Calculated properties

| Formula | Case | Theory | Remark | Result |
|---|---|---|---|---|
| Cl-covered Si(110) | reaction H(g) + Cl* → HCl(g) (abstraction by a radical) at a surface Si atom, 1.25 nm² simulation cell | RPBE//r2SCAN+rVV10 | r2SCAN+rVV10 missed its lab check on barriers; includes the strain of a crowded layer | activation barrier (from the adsorbed state) 0.15 eV; transition-state energy (relative to the separated reactants) 0.23 eV; reverse barrier (from the adsorbed products) 1.61 eV; overall barrier (largest rise from any state to a later one, desorption included) 0.23 eV |
| amorphous HfO$_{2}$ with 6.7×10¹⁴ OH/cm² | reaction butanal → C4H7O* + H* (as an enolate), 1.19 nm² periodic slab model | optB88-vdW//r2SCAN+rVV10 | r2SCAN+rVV10 missed its lab check on barriers; one patch of a glass that a learned potential made | activation barrier (from the adsorbed state) 0.95 eV; transition-state energy (relative to the separated reactants) -0.28 eV |
| hydroxylated α-cristobalite SiO$_{2}$(101) with 4.9 single silanols per nm² | reaction O-H* + MoOCl4 → O-MoCl4(OH)* (addition across a double bond), 1.63 nm² simulation cell | ωB97M-V//r2SCAN+rVV10 with a CCSD(T) cluster correction | not checked against measurements; a higher saddle may lie on the way | activation barrier (from the adsorbed state) 1.16 eV; overall barrier (largest rise from any state to a later one) 1.16 eV |
| otherwise hydrogen-terminated Si(001) 2x1 surface whose outermost substrate layer is Ge | reaction Cl* + H* → HCl(g) (recombinative desorption) at the two atoms of one dimer (Ge-Cl and Ge-H), 2.36 nm² simulation cell | rev-vdW-DF2//r2SCAN+rVV10 | r2SCAN+rVV10 missed its lab check on barriers; no saddle was found | activation barrier 1.87 eV |
| chlorinated α-Al$_{2}$O$_{3}$(0001) surface with 5.1 terminal Cl/nm² and 5.1 bridging OH/nm² | etch step *AlCl + *O + HF(g) + HF(g) → *AlCl-F + *O-H + HF(g) (HF splitting its H-F bond over AlCl and O, with a second HF as the proton's relay), lateral cell size: 1.37 nm² | RPBE//r2SCAN+rVV10 | not checked against measurements; a higher saddle may lie on the way; the saddle covers only a later part of the step | activation barrier (from the start of the path) 0.24 eV; transition-state energy (relative to the separated reactants) 0.41 eV; overall barrier (largest rise from any state to a later one, desorption included) 0.41 eV |
| native copper oxide modeled as Cu$_{2}$O(100) with 5.6 bridging OH nm⁻² | reaction O-H* + MoOF4 → O-MoOF3* + HF, 1.43 nm² periodic slab model | optB88-vdW//r2SCAN+rVV10 | r2SCAN+rVV10 missed its lab check on barriers; a lower path may exist; an electron probably moves on adsorption | activation barrier (from the adsorbed state) 0.77 eV |
| NH$_{2}$/NH-terminated amorphous Si$_{3}$N$_{4}$ (4.3 NH$_{2}$/nm², 4.3 NH/nm²) | reaction C4H11O3Si* + H* → C4H10 + H2O3Si* at a full inhibitor layer of butyltrihydroxysilane (bound by Si(nBu)(OH)3 + NH2* → SiC4H11O3* + NH3; 3.4 per nm²), 1.16 nm² periodic slab model | ωB97M-V//r2SCAN+rVV10 | r2SCAN+rVV10 missed its lab check on layers' densities and losses; its edge-sharing tetrahedra may be unusually reactive; one patch of a glass that a learned potential made; the slab has a lower form | activation barrier 3.21 eV; reaction energy (to the adsorbed products) -0.28 eV; reaction energy (to the separated products) 0.04 eV; desorption energy of the gaseous product 0.32 eV |
| clean (110) surface of tungsten | reaction Si(nBu)(OH)3 → C4H11O3Si* + H* (by C-H scission; Si(nBu)(OH)3 = butyltrihydroxysilane), 1.13 nm² periodic slab model | r2SCAN+rVV10 | this method missed its lab check on barriers; crowded by its periodic images; the adsorbed molecule has a nearly broken bond | activation barrier (from the adsorbed state) 0.84 eV |